First-principles data

When BaInSnH (barium indium tin hydride) (P3m1) is calculated with PBEsol, the harmonic mean of the directional hole effective masses is 0.092 m₀, the GH is 28.46 GPa, the Young's modulus (Voigt–Reuss–Hill average) is 68.59 GPa, the C11 is 100.8 GPa and the C12 is 26.62 GPa.

When PbSi3CGe3 (Pmm2) is calculated with HSE06 (remark: doubtful), the computed E_gap is 0.35 eV.

When MgWSe4 (magnesium tungsten selenide) (P2/c) is calculated with PET-OMat-S (machine-learned potential), the bulk modulus B is 49 GPa.

We ran HSE06 on HfTe2 (hafnium telluride) (P6_3mc) (remark: doubtful: it includes the strain energy of another functional's geometry) and found that its formation energy from the elements is -1.00 eV per atom.